Calculated properties

Formula & Space group & Functional & Computed band gap Eg [eV] \\
\hline
SiSn & P63mc & LDA & 0.00 \\